{"formula": "CsRbNa4Cu2S4", "sg": "Cmmm", "xc": "r2SCAN", "mean Rb–neighbor distance (4 nearest neighbors) [Å]": 3.466}